Calculated properties

With DD-r2SCAN, we obtain for interstitial Mn in rutile SnO2 in P42/mnm (in the lowest form on its migration path) (remark: the supercell may bias an open shell's anisotropy; not checked against measurements) a P_min (q = +2, EF at VBM), lowest principal value of the elastic dipole tensor Pij (P > 0 for expansion) of 8.4 eV, a middle of the three eigenvalues of the elastic dipole P, charge state q = +2, Fermi level pinned at the VBM, P > 0 for expansion of 14.2 eV and a highest principal component of the elastic dipole tensor, P_max (charge state +2, Fermi level at the valence band maximum, positive for expansion of the host) of 20.4 eV.
Calculations on Pd₂Si (palladium silicide) in P6̄2m (Fe₂P prototype, [0001] tensile loading, all other stresses zero) with DFT-PBEsol (remark: not checked against measurements; in r2SCAN an instability sets in before the peak) yield an engineering tensile strain at peak stress of 45 %.
Calculations on thermal ALD of Cu on Cu(111) from Cu(hfac)(vtms), then O2, then H2 (doses: 10 Pa for 2 s then 100 Pa for 10 s then 100 Pa for 10 s, with 5 s purges, hfac: hexafluoroacetylacetonate, vtms: vinyltrimethylsilane, SiC5H12) with a mean-field microkinetic model on rev-vdW-DF2 (worse than guessing on published processes) (remark: this model missed its lab check; a ligand's loss in the gas isn't simulated, so a lack of growth or a window may be false; the model has no sink for the precursor's carbon, so any that stays limits growth; saturation is unsure, as dense layers rebuild the surface; the precursor may go on decomposing, so the real window may end far lower; the film may be impure) yield a lower limit of the ALD temperature window (scanned from 50 to 400 °C) of 300 °C.
With DFT-HSE06, we obtain for O on N's site next to Zr on Al's site in wurtzite AlN in P63mc (charge -1, spin 1/2, about Cs symmetry, nucleus: Zr with 1 O at 2.11 Å and 4 N at 2.11 to 2.80 Å, part of the defect and with the most spin) (remark: hardly checked against measurements for such a metal; the orbital term is left out, and may be large; the isotropic part lacks core polarization) an anisotropic component (A∥ − A_iso)/2 of the ⁹¹Zr hyperfine tensor of 15.4 MHz.